Simulation summary

compound & case & theory & remark & result \\
\hline
breaking of the Al-P bond in a cluster model of AlP, AlCl2(H2O)-PH2, on reaction with HCl in the aqueous phase & extra explicit H2O: 3, etchant: 1 mol/L, preassociated, pathway: metal binds incoming ligand first & ωB97M-V/C-PCM//B3LYP-D4 & this method missed its lab check; includes the metal's uptake of water; the metal may hold too few waters & ΔGPC relative to isolated reactants (T = 25 °C) -101.6 kJ mol⁻¹ \\
clean 2×1-reconstructed Si(001) surface & band of the bend of H bonded to Si and Sn (the higher in wavenumber of 2 such; one mode per cell) at the reacting site after the step SnH4(g) → SnH3* + H* (at neighbouring atoms of two dimers in one row (bare Si and bare Ge)), cell area 2.4 nm² & PBEsol & not checked against measurements; the product may have lower forms; rough, from few k-points & IR intensity per cell summed over both in-plane directions 35 km/mol \\
hydroxylated m-HfO2(001) at a bridging OH coverage of 7.6 nm⁻² & surface O atom (bonded to 2 Hf, and to Hf of the adsorbate; 0.1 Å below the adsorbate-free surface's top heavy atom; O-Hf 2.13 to 2.15 Å, O-adsorbate Hf 2.00 Å) beside the adsorbed product of the step O-H* + O-Hf(NMe2)3* → (O)2Hf(NMe2)2* + HNMe2 (earlier: Hf(NMe2)4 binds at O-H and loses NMe2 as HNMe2), surface concentration Γ = 0.95 nm⁻² & HSE06 ΔSCF on r2SCAN+rVV10 geometries & its lab check passed, but had no case like this; the product may have lower forms & BE(O 1s) relative to E_vac of the surface prior to adsorption (single-line experimental calibration) 535.89 eV; O 1s binding energy shift relative to the substrate peak 0.58 eV \\
a-InGaZnO (In:Ga:Zn = 3:1:2) & O atom (bonded to 3 In and 1 Ga; 3.41 Å from the defect) at interstitial H (charge -1; as H on metal; nearest metals Ga at 1.7 Å, In at 1.9 Å, In at 2.3 Å, Zn at 3.2 Å and Ga at 3.5 Å) & LAK on r2SCAN geometries & such values missed their lab check; a learned potential made the glass; usually not the lowest form at this charge; the sign means little, as η is near 1 & C_Q(¹⁷O) -2.63 MHz \\
gaseous CrCp(CO)2(NO) & name: dicarbonyl(cyclopentadienyl)(nitrosyl)chromium & ωB97M-V without VV10//ωB97X-D3(BJ) & not checked against measurements & static electronic polarizability (αxx + αyy + αzz)/3 18.8 Å³ \\
oxygen-containing Σ75 asymmetric boundary (3 -4 0)/(2 -11 10) (52.2° misorientation) in NiAl (CsCl type) & lowest-energy structure located, 1.63 solutes per nm² & RPBE & not checked against measurements; the solute changed the boundary's structure; counted from an added atom in the bulk, though it's lower there on a host's site; a lower structure may exist; may depend on the cell's size & segregation energy from an interstitial site in bulk NiAl (negative if bound) (mean per solute atom) -2.45 eV \\
a shorted capacitor of polar (Pca21) Hf0.5Zr0.5O2 (001) between Ti-ended TiN(111) electrodes & 8 cation planes thick, ordered alloy, rock-salt TiN strained to fit the film, abrupt single-domain model, polarization counted from cubic fluorite, with 1/2 F added for each outermost cation at its top interface, polarized toward the top interface & LDA on r2SCAN+rVV10 geometries & not checked against measurements; sensitive to spin & out-of-plane electric field Ez inside the film (negative if antiparallel to P) -0.5 MV/cm \\
a-InGaZnO (In:Ga:Zn = 2:1:1) & O atom (bonded to 1 In, 2 Ga and 1 Zn; 3.57 Å from the defect) at interstitial H (charge +1; as a hydroxyl; nearest metals Ga at 2.4 Å, Ga at 2.6 Å, Ga at 2.8 Å, In at 3.1 Å and Zn at 3.1 Å) & LAK on r2SCAN geometries & such values missed their lab check; a learned potential made the glass & C_Q(¹⁷O) 4.06 MHz \\